DFT results

TiNb2Mo5 (space group I4/mmm), Hf substituting for Ti, 1 in 4 | DFT-PBEsol | substitution energy E_sub: 0.3 eV
AgAlSe₂O₈ (space group C2/m, #12), substitutional In impurity at the Al site, 1 out of 4 | optB88-vdW (remark: doubtful: it includes the strain energy of another functional's geometry) | substitution energy E_sub: 4.1 eV
Sr₅Al₆ (space group P6̄m2, #187), substitutional Hf impurity at the Sr site (14-fold site), 1 out of 20 | DFT-HSE06 | near-Fermi-level density of states (DOS, window half-width ≈ 0.4 eV): 0.448 states/eV per atom
Mg₃TaPd₄ (space group P4/mmm, #123) | MACE-MPA-0 (machine-learned potential) | elastic stiffness c44: 68.70 GPa | Poisson's ratio νH in the Hill approximation: 0.306 | longitudinal acoustic velocity (polycrystalline average): 4.540 km s⁻¹ | aggregate shear-wave velocity VS: 2.402 km s⁻¹ | Debye temperature ΘD from the average sound velocity: 315.8 K
RuPtNi₂Al₄ (space group P4mm, #99), (110) surface plane, 4.2 Å slab | DFT-r2SCAN | E_vac − EF: 4.9 eV
CdHg₂S₃ (space group C2, #5), neutral missing Hg atom, 24-atom simulation cell | r²SCAN+D3(BJ) | mean outward displacement of first-shell atoms from the defect site: 0.424 angstrom | largest displacement magnitude among host-lattice atoms: 0.960 angstrom
wolframite-type ScTaO4 (space group P2/c) | DFT-HSE06 | a-axis lattice constant: 4.801 angstrom | b-axis lattice constant: 5.686 angstrom | unit-cell edge length c: 5.109 angstrom | β (conventional cell): 91.44 degrees
PdW₃₁ (space group Fm3̄m, #225) | DFT-PBEsol | near-Fermi-level density of states (DOS, window half-width ≈ 0.4 eV): 0.531 states/eV per atom
Ta₂NbWC₃ (space group R3m, #160) | PET-MAD-S 1.6 (machine-learned potential) | mean atomic volume: 12 Å³ per atom
Cu3Au-type TiIr₃, substitutional W impurity at the Ti site, 1 out of 8 | DFT-r2SCAN | substitution energy E_sub: 1.2 eV
Au₃Ag₇Zn (space group P3, #143) | HISS (remark: doubtful) | near-Fermi-level density of states (DOS, window half-width ≈ 0.4 eV): 0.196 states/eV per atom
Ti₂VCN₂ (space group I4/mmm, #139), (001) surface plane, 12.7 Å slab | DFT-r2SCAN | surface energy: 1.1 J/m^2
TiGa₆ (space group P6₃/mmc, #194), substitutional Sc impurity at the Ti site, 1 out of 6 | r²SCAN+D3(BJ)-ATM | near-Fermi-level density of states (DOS, window half-width ≈ 0.4 eV): 0.354 states/eV per atom
Hf₃Zn₂ (space group P4/mmm, #123), (110) surface plane, 9.1 Å slab | DFT-r2SCAN | theoretical Eg: 0.0 eV
ordered Sr₁.₇₅Ca₀.₂₅Ni (space group P1, #1) | PET-OMat-S (machine-learned potential) | bulk modulus B: 15 GPa
MgPd2 (space group Pnma), (100) surface, 10.9 Å film | DFT-r2SCAN | surface energy: 1.5 J/m^2
Ba₂PbF₆ (space group Immm, #71) | SOGGA | mean atomic volume: 18 Å³ per atom
CaY₃Bi₄ (space group P2/c, #13), (110) surface plane, 11.2 Å slab | optB88-vdW | E_vac − EF: 4.5 eV
ordered GaP₀.₈Sb₀.₂ (space group Cm, #8) | DFT-r2SCAN | electron band mass: 0.26 m_e
CaLaNi₄In₂ (space group Pmm2, #25), neutral Ni antisite on the Ca site, 32-atom supercell, referenced to the pure elements | MACE-MPA-0 (machine-learned potential) | defect formation enthalpy ΔHf: 2.0 eV
iron(III) arsenate (FeAsO₄) (space group C2, #5), neutral missing Fe atom, 24-atom simulation cell | DFT-PBEsol | net spin magnetic moment per cell: 4 Bohr magnetons | max. atomic spin moment ms: 3.669 Bohr magnetons
Mn₃Al₂Si₃ (space group P1̄, #2) | DFT-r2SCAN | a-axis lattice constant: 4.622 angstrom | b-axis lattice constant: 6.377 angstrom | unit-cell edge length c: 7.527 angstrom
InGa₃N₃As (space group Cm, #8), (010) surface plane, 5.2 Å slab | DFT-PBEsol | ionization potential: 5.3 eV
ordered Mg₀.₂₅Cd₀.₇₅Te (space group Pm3̄m, #221) | DFT-r2SCAN | E_f: -0.5 eV per atom